Computed values

According to PBEsol, the orthorhombic SnHfS$_{4}$(110) surface (Imma, No. 74) (thickness t = 7.7 Å) has a valence band maximum below the vacuum level of 6.2 eV.